DFT results

IrSnAs [Pmn2_1, #31] / r2SCAN+rVV10 / calculated density 11.15 g/cm³ / decomposition energy ΔEd (compound minus competing phases) 77 meV atom⁻¹ / cohesive energy 5.07 eV/atom
Sr2NBr [R-3m, #166] / DFT-r2SCAN / calculated density 4.56 g/cm³ / decomposition energy ΔEd (compound minus competing phases) -110 meV atom⁻¹ / cohesive energy 3.95 eV/atom
TaRh3H [Pm-3m, #221] / DFT-r2SCAN / calculated density 13.56 g/cm³ / decomposition energy ΔEd (compound minus competing phases) 16 meV atom⁻¹ / N(EF) 0.57 per eV per atom
SrIn3 [I4/mcm, #140] / r2SCAN+rVV10 / calculated density 6.48 g/cm³ / decomposition energy ΔEd (compound minus competing phases) 86 meV atom⁻¹ / cohesive energy 2.87 eV/atom / N(EF) 0.44 per eV per atom
NaCl-type TlBr / DFT-r2SCAN / calculated density 6.32 g/cm³ / decomposition energy ΔEd (compound minus competing phases) -179 meV atom⁻¹ / cohesive energy 2.68 eV/atom; vs experimental value: TlBr (Pm-3m): density 7.5 g/cm³ (298 K), cohesive energy 2.4 eV per atom
InTe [R-3m] / DFT-PBE / calculated density 6.10 g/cm³ / decomposition energy ΔEd (compound minus competing phases) 156 meV atom⁻¹ / cohesive energy 2.55 eV/atom / N(EF) 0.34 per eV per atom; vs experimental value: InTe (tetragonal, I4/mcm): density 6.29 g/cm³
Nd2TiO2Se3 [C2/m, #12] / DFT-r2SCAN / calculated density 5.91 g/cm³ / decomposition energy ΔEd (compound minus competing phases) 34 meV atom⁻¹
LiSrAs [Pnma, #62] / r2SCAN+rVV10 / calculated density 4.10 g/cm³ / decomposition energy ΔEd (compound minus competing phases) -75 meV atom⁻¹ / cohesive energy 3.43 eV/atom
NO3Cl [P2_1, #4] / r2SCAN+rVV10 / calculated density 2.04 g/cm³ / decomposition energy ΔEd (compound minus competing phases) 67 meV atom⁻¹ / cohesive energy 3.03 eV/atom
CdZrN2 [R-3m, #166] / DFT-r2SCAN / calculated density 7.47 g/cm³ / cohesive energy 5.00 eV/atom
Mg2OsH6 [R-3, #148] / r2SCAN+rVV10 / calculated density 5.60 g/cm³ / decomposition energy ΔEd (compound minus competing phases) -130 meV atom⁻¹ / cohesive energy 3.32 eV/atom
FeRhIr4 [Cmmm] / DFT-r2SCAN / calculated density 18.53 g/cm³ / decomposition energy ΔEd (compound minus competing phases) 24 meV atom⁻¹ / cohesive energy 6.50 eV/atom / N(EF) 0.76 per eV per atom
KSrMoN3 [Cc, #9] / BEEF-vdW / calculated density 3.66 g/cm³
CsRbPdC2 [Pmn2_1, #31] / r2SCAN+rVV10 / calculated density 4.25 g/cm³
VMoO5(OH) [P1, #1] / DFT-r2SCAN / calculated density 3.95 g/cm³ / decomposition energy ΔEd (compound minus competing phases) 32 meV atom⁻¹ / cohesive energy 5.32 eV/atom
TlSnBr2F [Imm2, #44] / r2SCAN+rVV10 / calculated density 6.08 g/cm³ / decomposition energy ΔEd (compound minus competing phases) 37 meV atom⁻¹ / cohesive energy 3.28 eV/atom